Crystal & Case & Theory & Remark & Result \\
\hline
GaF3(01-12) surface at a six-coordinate site & ligand transfer F* + TiCl4 → Cl* + TiFCl3, which hands Cl to a top Ga atom (originally bonded to 6 F), 2.01 nm² cell & r2SCAN+rVV10 & not checked against measurements & binding energy of the reactant on the surface before reaction (negative if bound) -1.68 eV; energy of the separated products relative to the separated reactants -0.27 eV; energy of the adsorbed products relative to the separated reactants, before desorption -0.90 eV; desorption energy of the product molecule 0.64 eV; energy of reaction from isolated reactants to desorbed products, with the surface in its most stable structure found -0.43 eV \\
otherwise H-covered AlN(0001) & reaction N2H4(g) + C2H5* → N2H3* + C2H6(g) (exchange with a surface group; the molecule's H atom bonds to the surface group's C atom, and the rest of the molecule stays on the surface) at a surface Al atom, H on three top atoms in four, a neighbouring Al bears H, 1.00 nm² cell & HSE06-D3(BJ)//r2SCAN+rVV10 & not checked against measurements; the surface rearranged as it relaxed & reactant Ead (negative for exothermic adsorption) -2.56 eV; E_rxn (non-interacting reactants to non-interacting products) -2.36 eV; energy of reaction with all products still adsorbed, relative to the isolated reactants -3.06 eV; desorption energy of the gaseous byproduct 0.70 eV \\